DFT results

With HSE06, we obtain for Y3Ga2SnGe [Cm] a D(E) averaged from about 0.4 eV below to about 0.4 eV above EF of 0.444 states/eV per atom, a polycrystalline shear modulus in the Voigt-Reuss-Hill approximation of 45.17 GPa, a Young's modulus E in the Hill approximation of 112.8 GPa, a mixing enthalpy with respect to C2/m Y3Ga2Ge2 and C2/m Y3Ga2Sn2 of 6.038 meV/atom, a VRH Poisson's ratio of 0.248 and a vL (polycrystal) of 4.720 km/s.

Calculations on a rhenium-for-cobalt substitution (Re_{Co}) in CsCl-type CoSi (1 in every 16 substituted) with r2SCAN yield a D(E) averaged from about 0.4 eV below to about 0.4 eV above EF of 0.344 states/eV per atom, a spin polarisation in the vicinity of the Fermi level of -29.20 %, a total magnetization of the cell of 13.3 μ_B and a largest local magnetic moment (spin contribution) of 0.990 μ_B.

With r²SCAN+D3(BJ)-ATM, we obtain for Al3IrTi2 [P6_3/mmc, no. 194] a D(E) averaged from about 0.4 eV below to about 0.4 eV above EF of 0.591 states/eV per atom, a spin polarisation in the vicinity of the Fermi level of 14.27 % and a largest local magnetic moment (spin contribution) of 1.005 μ_B.

Calculations on NaCl-type LaTe with HSE06 yield a D(E) averaged from about 0.4 eV below to about 0.4 eV above EF of 0.615 states/eV per atom, a polycrystalline shear modulus in the Voigt-Reuss-Hill approximation of 21.35 GPa, a Young's modulus E in the Hill approximation of 57.26 GPa, a second-order elastic constant C11 of 153.9 GPa, a second-order elastic constant C12 of 13.20 GPa and a second-order elastic constant C44 of 6.72 GPa.

With HSE06, we obtain for a neutral vacant tin site (Vac_{Sn}) (site 3 of 4) in Sn7Y3 [Cmmm, no. 65] (30-site supercell) a D(E) averaged from about 0.4 eV below to about 0.4 eV above EF of 0.332 states/eV per atom.

Calculations on In substituting for Sc (site 1 of 2) in Sc3SiS2 [C2/m] (1 in 15) with LDA yield a D(E) averaged from about 0.4 eV below to about 0.4 eV above EF of 0.372 states/eV per atom.

With AM05, we obtain for a silver-for-nickel substitution (Ag_{Ni}) in Ni2Mg [Fd-3m, no. 227] (1 in every 16 substituted) a D(E) averaged from about 0.4 eV below to about 0.4 eV above EF of 0.893 states/eV per atom.

Calculations on a neutral vacant tin site (Vac_{Sn}) in SnAl4Y [F-43m, no. 216] (48-site supercell) with optB88-vdW yield a D(E) averaged from about 0.4 eV below to about 0.4 eV above EF of 0.608 states/eV per atom.

With r2SCAN, we obtain for TiTa2Sr3O9 [P-3m1, no. 164] a D(E) averaged from about 0.4 eV below to about 0.4 eV above EF of 0.232 states/eV per atom.

With r2SCAN, we obtain for a neutral H interstitial in TaW3N4 [Pmm2] (32-atom cell) a D(E) averaged from about 0.4 eV below to about 0.4 eV above EF of 0.393 states/eV per atom.

With r2SCAN, we obtain for neutral titanium on the niobium site (Ti_{Nb}) in NbTi4CN4 [I4/mmm, no. 139] (50-site supercell) a D(E) averaged from about 0.4 eV below to about 0.4 eV above EF of 0.409 states/eV per atom.

Calculations on IrSc6Sb2 [P31m, no. 157] with rev-vdW-DF2 yield a D(E) averaged from about 0.4 eV below to about 0.4 eV above EF of 1.112 states/eV per atom.

Calculations on Ni3Co3IrMo [P-4m2, no. 115] with r2SCAN yield a D(E) averaged from about 0.4 eV below to about 0.4 eV above EF of 1.015 states/eV per atom, a spin polarisation in the vicinity of the Fermi level of -13.85 % and a largest local magnetic moment (spin contribution) of 1.635 μ_B.

With PBEsol, we obtain for Mg5Ta3N8 [R-3m] a D(E) averaged from about 0.4 eV below to about 0.4 eV above EF of 0.151 states/eV per atom.

Calculations on Co4Mo4VTi7 [Fd-3m, no. 227] (dopants far apart) with HSE12s yield a D(E) averaged from about 0.4 eV below to about 0.4 eV above EF of 0.421 states/eV per atom.

With HSE06, we obtain for a tantalum-for-rhodium substitution (Ta_{Rh}) in RhTi2 [I4/mmm, no. 139] (1 in every 9 substituted) a D(E) averaged from about 0.4 eV below to about 0.4 eV above EF of 0.617 states/eV per atom.

With r²SCAN+D3(BJ)-ATM+SOC, we obtain for a barium-for-lanthanum substitution (Ba_{La}) in BiLa2S [R-3m, no. 166] (1 in every 14 substituted) a D(E) averaged from about 0.4 eV below to about 0.4 eV above EF of 0.443 states/eV per atom.

Calculations on Ir7Ti4Si6 [Im-3m, no. 229] with HSE06 yield a D(E) averaged from about 0.4 eV below to about 0.4 eV above EF of 0.468 states/eV per atom.

With HSE06, we obtain for neutral lanthanum on the ruthenium site (La_{Ru}) (next to 3 In and 6 La) in InRuLa [P31m, no. 157] (27-site supercell) a D(E) averaged from about 0.4 eV below to about 0.4 eV above EF of 0.560 states/eV per atom.

Calculations on Al3NiPt2Zr3 [P-62m, no. 189] with LDA yield a D(E) averaged from about 0.4 eV below to about 0.4 eV above EF of 0.471 states/eV per atom.

With r2SCAN, we obtain for a tin-for-silicon substitution (Sn_{Si}) in Ti4SiN3 [P6_3/mmc, no. 194] (x_Sn = 25%) a D(E) averaged from about 0.4 eV below to about 0.4 eV above EF of 0.466 states/eV per atom.

With r²SCAN+SOC, we obtain for W3P [I-42m] a D(E) averaged from about 0.4 eV below to about 0.4 eV above EF of 0.576 states/eV per atom.

With rVV10, we obtain for a lead-for-tantalum substitution (Pb_{Ta}) (13-fold site) in Ta2Se [P4/nmm, no. 129] (1 in every 16 substituted) a D(E) averaged from about 0.4 eV below to about 0.4 eV above EF of 0.510 states/eV per atom.

Calculations on Pd4La2Ge3As [P4mm, no. 99] with v2-sregTM yield a D(E) averaged from about 0.4 eV below to about 0.4 eV above EF of 0.507 states/eV per atom.

Calculations on CuCr2Ti2Te8 [Imm2, no. 44] with vdW-DF-C09 yield a D(E) averaged from about 0.4 eV below to about 0.4 eV above EF of 0.430 states/eV per atom, a spin polarisation in the vicinity of the Fermi level of 28.72 % and a largest local magnetic moment (spin contribution) of 2.955 μ_B.

Calculations on neutral rhodium on the magnesium site (Rh_{Mg}) (site 2 of 2) in Rh4FeMg2Ge [P4/mmm, no. 123] (32-site supercell) with r²SCAN+rVV10 yield a D(E) averaged from about 0.4 eV below to about 0.4 eV above EF of 0.336 states/eV per atom, a spin polarisation in the vicinity of the Fermi level of -15.05 %, a total magnetization of the cell of 20.48 μ_B and a largest local magnetic moment (spin contribution) of 3.550 μ_B.

With r²SCAN+SOC, we obtain for a zirconium-for-indium substitution (Zr_{In}) (site 2 of 2) in In3Te4 [R-3m, no. 166] (1 in every 12 substituted) a D(E) averaged from about 0.4 eV below to about 0.4 eV above EF of 0.271 states/eV per atom.

Calculations on an aluminum-for-tin substitution (Al_{Sn}) (site 3 of 3) in Sn3Bi2As6 [Cm, no. 8] (1 in every 9 substituted) with r2SCAN (remark: doubtful: this method may have relaxed the cell to another structure than the given one) yield a D(E) averaged from about 0.4 eV below to about 0.4 eV above EF of 0.255 states/eV per atom.

Calculations on Zr4SnSiGe2 [Cm] with MS0 yield a D(E) averaged from about 0.4 eV below to about 0.4 eV above EF of 0.332 states/eV per atom.

Calculations on a phosphorus-for-sulfur substitution (P_{S}) (next to 3 Al and 1 Zn) in Al5ZnS8 [F-43m, no. 216] (1 in every 32 substituted) with HSE06 yield a D(E) averaged from about 0.4 eV below to about 0.4 eV above EF of 0.135 states/eV per atom.

Calculations on Ti2Ge [I4/mmm, no. 139] with r2SCAN yield a D(E) averaged from about 0.4 eV below to about 0.4 eV above EF of 0.926 states/eV per atom.

With r2SCAN, we obtain for a zinc-for-nickel substitution (Zn_{Ni}) in CuNiTi4 [P4/mmm, no. 123] (1 in every 4 substituted) a D(E) averaged from about 0.4 eV below to about 0.4 eV above EF of 0.725 states/eV per atom.